{"compound": "Pb5CdS3Te3", "space_group": "P3m1", "method": "DFT (r2SCAN)", "mean atomic volume [A^3/atom]": 29}
{"compound": "ZrNbInC", "space_group": "P-3m1", "method": "OFR2", "formation energy from the elements [eV/atom]": -0.7}
{"compound": "GaAl6NAs6", "space_group": "Cm", "method": "DFT (r2SCAN)", "a [Å]": 16.72, "b lattice parameter [Å]": 3.891, "lattice parameter c [Å]": 9.500, "volumetric mass density [g/cm³]": 4.013, "average nearest-neighbor distance [Å]": 2.299, "conventional unit-cell parameter β [deg]": 111.4}
{"compound": "CCl3F3Ge", "space_group": "C2/m", "method": "r²SCAN+D3(BJ)", "remark": "doubtful", "direction-averaged hole mass m_h (harmonic mean) [mₑ]": 4.695}
{"compound": "W3VS6Se2", "space_group": "P3m1", "method": "HSE03", "magnetic moment per atom [Bohr magnetons per atom]": 0.1}
{"compound": "Ru7Pt", "space_group": "P-6m2", "method": "MACE-MPA-0 (machine-learned potential)", "lowest Γ-point phonon frequency excluding acoustic modes (imaginary reported as negative) [cm^-1]": 59.26}
{"compound": "TiMo2TaS8", "space_group": "P-6m2", "system": "uniaxial strain ε = +1.6% along [1-100]", "method": "HSE06+D3(BJ)", "density of states within about 0.4 eV of the Fermi energy [states/eV per atom]": 0.198}
{"compound": "Cd2Al3GaS8", "space_group": "C2", "method": "PET-MAD-S 1.6 (machine-learned potential)", "incompressibility [GPa]": 44}
{"compound": "Ta4As5", "space_group": "I4/m", "method": "DFT (r2SCAN)", "volumetric mass density [g/cm³]": 10.82, "average nearest-neighbor distance [Å]": 2.583, "a [Å]": 8.151, "lattice parameter c [Å]": 5.072, "avg. 1NN shell distance (As site) [Å]": 2.631}
{"compound": "MgCd7SeTe7", "space_group": "Pmm2", "method": "DFT (PBEsol)", "formation energy from the elements [eV/atom]": -0.5}
{"compound": "K2InGaTe4", "space_group": "C2", "method": "DFT (PBEsol)", "electron band mass [mₑ]": 0.25}
{"compound": "NaAlTe2", "space_group": "P-3m1", "method": "DFT (PBEsol)", "direction-averaged hole mass m_h (harmonic mean) [mₑ]": 0.361, "G_H [GPa]": 21.47, "VRH-averaged elastic modulus E [GPa]": 54.19, "second-order elastic constant C11 [GPa]": 80.73, "second-order elastic constant C12 [GPa]": 29.28}
{"compound": "Pb2GeO4", "space_group": "Pnma", "system": "fixed Pb2SiO4 cell", "method": "DFT (r2SCAN)", "remark": "doubtful", "electron band mass [mₑ]": 0.49}
{"compound": "HfZrAg", "space_group": "P4/mmm", "method": "RPA@r²SCAN", "formation energy from the elements [eV/atom]": -0.1}
{"compound": "Rb3Cs3Cd6AsP5", "space_group": "P31m", "system": "-2.25% uniaxial strain along [1-100]", "method": "SCAN", "theoretical VBM–CBM gap [eV]": 0.4}
{"compound": "Sc2InN", "space_group": "R-3m", "system": "uniaxial strain ε = -1% along [0001]", "method": "DFT (r2SCAN)", "average Poisson strain [%]": 0.180}
{"compound": "La4RhLi3", "space_group": "Pmm2", "system": "fixed La4RhCu3 cell", "method": "PBEsol+DMFT", "maximum long-time d-shell magnetic moment in the paramagnetic phase [μ_B]": 0.034, "maximum instantaneous local moment of a d shell [μ_B]": 1.179, "m*/m_band": 1.008}
{"compound": "ZrTaMo4", "space_group": "Cmmm", "system": "[010], [001] shear strain component = +2.4%", "method": "WC", "density of states within about 0.2 eV of the Fermi energy [states/eV per atom]": 0.542}
{"compound": "Y4Hf2As5P", "space_group": "Cm", "system": "-2.4% uniaxial strain along [010]", "method": "DFT (r2SCAN)", "mean atomic volume [A^3/atom]": 22}
{"compound": "Zr2TiCo2Si3", "space_group": "Cmc21", "system": "(001)-plane biaxial strain: +1%", "method": "PET-MAD-S 1.6 (machine-learned potential)", "mean atomic volume [A^3/atom]": 15}
{"compound": "Ti5Fe3", "space_group": "Cmmm", "method": "MACE-MPA-0 (machine-learned potential)", "mean atomic volume [A^3/atom]": 14}
{"compound": "Ti5TaPt6", "space_group": "Cmmm", "method": "PET-OMat-S (machine-learned potential)", "incompressibility [GPa]": 195}
{"compound": "Ga5AlP4Sb2", "space_group": "P3m1", "method": "optB88-vdW", "formation energy from the elements [eV/atom]": -0.3}
{"compound": "IrYF6", "space_group": "R-3", "method": "DFT (r2SCAN)", "remark": "doubtful: it relaxed to a cell whose proportions differ from the given one's by over 8%; without LO-TO splitting", "maximum zone-center phonon frequency (no LO-TO splitting) [cm^-1]": 619}
{"compound": "hexagonal Ce2O3", "system": "(11-20)-plane biaxial strain: -4.5%", "method": "MS-PBEl", "theoretical VBM–CBM gap [eV]": 0.0, "experiment": "unstrained Ce2O3 (P-3m1): band gap = 2.4 eV"}
{"compound": "W6NiGa", "space_group": "Pm-3", "method": "hybrid DFT (HSE06)", "theoretical VBM–CBM gap [eV]": 0.0}
{"compound": "Fe2CoPt3Ni2", "space_group": "R3m", "method": "DFT (r2SCAN)", "mean atomic volume [A^3/atom]": 13}
{"compound": "GaAlTe3", "space_group": "Cmc21", "method": "HSE12", "theoretical VBM–CBM gap [eV]": 1.6}
{"compound": "W2MoCo2Ni7", "space_group": "C2/m", "method": "r²SCAN+SOC", "density of states within about 0.4 eV of the Fermi energy [states/eV per atom]": 0.921}
{"compound": "In2Al5P5Sb2", "space_group": "R3m", "system": "uniaxial strain ε = -1.5% along [11-20]", "method": "hybrid DFT (HSE06)", "mean atomic volume [A^3/atom]": 24}
{"compound": "CoNi4Cu3", "space_group": "P2/m", "method": "DFT (PBEsol)", "shortest bond length from Co to its first coordination sphere [Å]": 2.420, "d_max from Co to its first coordination shell [Å]": 2.496}
{"compound": "C2H4N4", "space_group": "P21/c", "system": "pressurized to 1.5 GPa", "method": "HSE06+D3(BJ)", "electron band mass [mₑ]": 1.29}